1. amorphous phase of Sc₂O₃, one Ar atom, at one cell's bottleneck, centred 1.19 Å from the nearest atom of the undisturbed glass, closest contact Ar to Sc 2.52 Å: r2SCAN on r2SCAN+rVV10 geometries (remark: not checked against measurements; a learned potential made the glass; bonds of the glass change; what the saddle joins is unconfirmed; a lower path may be missing; the top is approximate, as no saddle converged) overall permeation barrier along the optimal minimum-energy path (MEP) through the glass, referenced to the isolated gas species 5.37 eV, activation energy for diffusion, from the most stable site to the top of the easiest path through the glass 3.54 eV
2. beta-Ga₂O₃, Al-Li pair (Al(Ga)–Li(Ga)), charge +1, spin 3/2, on the Ga site with 4 O at a mean 1.84 Å and the Ga site with 6 O at a mean 2.00 Å, about C1 symmetry, nucleus: O with 1 Al at 1.94 Å, 1 Li at 1.94 Å and 1 Ga at 2.05 Å, with the most spin: HSE06 hybrid DFT (remark: the ground state is unsure) ¹⁷O A-tensor eigenvalue of smallest magnitude 27.3 MHz, intermediate-magnitude principal value of the ¹⁷O hyperfine tensor 28.2 MHz, ¹⁷O HFC principal value A_ii (greatest in magnitude) -105 MHz, core spin-polarisation contribution to A_iso(¹⁷O) 38.0 MHz
3. rutile SnO₂ in P4₂/mnm, #136, Co on the Sn site (Co(Sn)), charge 0, spin 1/2, about D2h symmetry, nucleus: Sn with 6 O at 2.05 to 2.08 Å, 3.15 Å from the atom with the most spin, mean of 2 alike: PBEsol on HSE06 geometries (remark: the isotropic part lacks core polarization) ¹¹⁹Sn isotropic hyperfine parameter 70.9 MHz, anisotropic ¹¹⁹Sn hyperfine coupling constant b (A∥ = a + 2b) -0.67 MHz
4. tetragonal Ta₄N₅ in I4/m, #87, Be on the N site (Be(N)), the lowest of the inequivalent sites: optB86b-vdW on r2SCAN geometries (remark: not checked against measurements) defect formation energy of dissolved Be, chemical potentials set by bulk Be and N₂ 3.21 eV
5. reaction Al(N(CH3)2)3* → Al(N(CH3)2)2* + N(CH3)2* on Al/Sc-terminated Al3Sc(111) precovered with 2.5 (Cp) per nm², 2.03 nm² cell: harmonic transition-state theory on optB88-vdW//rev-vdW-DF2 (remark: the same calculation in rev-vdW-DF2 missed its lab check on clean surfaces' barriers; the surface itself rearranges; may be too fast, as any rise to the separated fragments isn't counted) 200 °C forward rate constant, log10(k/s⁻¹) 5.5, 300 °C forward rate constant, log10(k/s⁻¹) 6.9, 400 °C forward rate constant, log10(k/s⁻¹) 7.9, log10 of the unblocked reaction probability per gas-surface encounter at 300 °C (no blocking by the layer) -3.2
6. α-AlF₃(011̄2) carrying one AlF₃ adspecies, reaction Al(PEt3)2* + 3 F* → AlF3(PEt3)2(g) at the added Al atom (originally bonded to 5 F), 1.92 nm² cell: r2SCAN+rVV10 (remark: not checked against measurements; a state may be metastable) energy change on desorption of the etch product 3.87 eV
7. hexagonal Ti₅Si₃ in P6₃/mcm, #193, bismuth impurity atoms dissolved, rich limits set by the pure elements or spontaneous vacancies, ignoring other compounds: r2SCAN meta-GGA (remark: this method missed its lab check) activation energy for Ti-vacancy-mediated diffusion at equilibrium under Ti-rich conditions, referenced to the most stable site 8.47 eV, equilibrium activation energy for diffusion by the Ti vacancy mechanism, relative to its most stable site (Si-rich limit) 3.69 eV
8. the reaction SiH2Cl2* → SiHCl2* + H* on Si-terminated CoSi2(111) precovered with 0.7 iPr-dad per nm², 1.49 nm² cell, iPr-dad: 1,4-diisopropyl-1,4-diazabutadiene: rev-vdW-DF2 (remark: the saddle is mainly another motion than the bond's breaking) Si-H bond length in the transition state (breaking bond) 1.53 Å, modulus of the imaginary harmonic frequency of the transition structure on a rigid slab 61 cm^-1, net charge on the adsorbate at the saddle point (Bader partitioning) -0.08 e, ΔE_ZPE‡ for the forward reaction -0.04 eV
9. RuCp2 adsorbed on Al-terminated RuAl(100) precovered with 5.0 C2H5 per nm², 1.61 nm² cell: RPBE//rev-vdW-DF2 (remark: the same calculation in rev-vdW-DF2 missed its lab check on clean surfaces) adsorbate binding energy (negative = attractive) 0.29 eV
10. Ti2AlN in P63/mmc, Y on Al's site: r2SCAN meta-GGA net Bader charge of yttrium 0.71 e, Y site moment, m(Y) 0 Bohr magnetons, relaxation volume ΔV_rel 10.7 Å^3, d_min(Y-Ti) 2.89 Å, d_min(Y-Al) 3.04 Å
11. clean Si(100)-p(2×2) (buckled dimers) + 13.5 F/nm², one impact of a neutral 15 eV Ar atom, incident along the normal, aimed at a point 0.1 Å from the highest atom, which is F, on a line that passes 0.10 Å from F 1.0 Å above the top and 1.01 Å from Si 0.2 Å below the top, slab at 0 K: r2SCAN molecular dynamics (remark: one trajectory, not a mean) Ar projectile depth at deepest penetration (from the topmost host atom, positive downward) -0.81 Å, r_min(projectile–F) over the trajectory 1.69 Å, r_min(projectile–Si) over the trajectory 2.63 Å
12. zinc-blende CdS, Pb on the Cd site (Pb(Cd)): DD-RSH-CAM ZPL energy for electron capture by the +1 charge state 1.37 eV, structural relaxation energy after a defect of charge +1 captures an electron 0.46 eV, average phonon energy for electron capture in charge state +1 33 meV, lower limit of the Huang-Rhys parameter for electron capture at q = +1 13.9, classical energy barrier to non-radiative electron capture by the defect in charge state +1 0.44 eV, luminescence band maximum for radiative capture of an electron by the defect with charge +1 0.90 eV
13. amorphous Ga-Zn-O with Ga:Zn = 1:1, O atom (bonded to 1 Ga and 3 Zn; 2.82 Å from the defect) at an O vacancy holding two H (charge 0; as two H on metals; the missing O was bonded to 2 Ga and 1 Zn; nearest metals Ga at 1.8 Å, Zn at 2.0 Å, Zn at 3.0 Å, Zn at 3.1 Å and Ga at 3.2 Å): r2SCAN meta-GGA (remark: not checked against measurements; a learned potential made the glass; includes a lasting rearrangement of the glass; with the core hole its sign may differ) initial-state O 1s core-level shift (CLS) from the mean O binding energy in the defect-free film 0.10 eV, initial-state ΔBE(O 1s) vs. the same atom without the defect 0.39 eV
14. sinoite (Si₂N₂O), N-N pair (N(O)–N(O)), charge +1, spin 1/2, about Cs symmetry, nucleus: Si with 1 O at 1.62 Å and 3 N at 1.72 to 1.75 Å, 5.59 Å from the atom with the most spin, mean of 2 alike: HSE06 hybrid DFT (remark: the isotropic part lacks core polarization) ²⁹Si isotropic hyperfine coupling constant -1.61 MHz, ²⁹Si anisotropic HFCC A_aniso (A∥ = A_iso + 2A_aniso) -0.20 MHz
15. decomposition of surface-bound CH₃CH₂I to surface-bound C₂H₅ and I on Ru(0001) with 11.8 coadsorbed F atoms per nm², 1.02 nm² cell: harmonic transition-state theory on r2SCAN+rVV10//rev-vdW-DF2 (remark: the same calculation in rev-vdW-DF2 missed its lab check on clean surfaces' barriers; the layer rearranges into a higher form than its reference, and a lower one may exist; the barrier may be far too high, as the path may not begin at the reactant's lowest pose; only an estimate, as no saddle converged) 300 °C reverse rate constant per site at unit coverages, log10(k/s⁻¹) -1.1
16. gas-phase ion-pair formation e⁻ + FeCp(SiH3)(CO) → Fe(SiH3)(CO)⁺ (rearranged) + Cp⁻ + e⁻: PBE0-D3(BJ)//ωB97X-D3(BJ) (remark: not checked against measurements; a ground state's spin is unsure) thermochemical threshold E_th(0 K) 9.03 eV